Simulation summary

| crystal | space group | system | method | remark | result |
|---|---|---|---|---|---|
| Ba2N | No. 166 | +2% biaxial strain in the (0001) plane | rVV10 | - | DOS near E_F (about ±0.2 eV) 0.633 states/eV per atom; average electron speed at the Fermi level 2.768 10⁵ m/s |
| L21 AlHfPd2 | - | at 4 GPa | r2SCAN | - | volume per atom 16.0 Å^3/atom |
| Hf2ZrTiN4 | P4mm | - | SevenNet-l3i5 (machine-learned potential) | - | lowest q = 0 optical phonon frequency ν_opt (minus sign if imaginary) 97.68 1/cm |
| LuPd2Si2 | I4/mmm | - | PET-OMAD-S (machine-learned potential) | without LO-TO splitting | highest optical phonon frequency at Γ 475 1/cm |